Simulation summary

Crystal & System & Theory & Remark & 0/-1 trap level above the valence band edge of 4H-SiC [eV] \\
\hline
C DB with three Si nearest neighbours near the interface of SiO$_2$/4H-SiC, polar faces & 0.9 Å into the 4H-SiC from its (000-1) carbon-face interface with SiO$_2$ (interface 2) & r2SCAN meta-GGA & one site in one model; the same calculation in HSE06 failed its lab check & 1.47 \\